At the DFT-PBEsol level, Cu3InO2 in R-3m (at a pressure of 10 GPa) shows a bulk resistivity × MFP, c direction of 65.31 10⁻¹⁶ Ω m².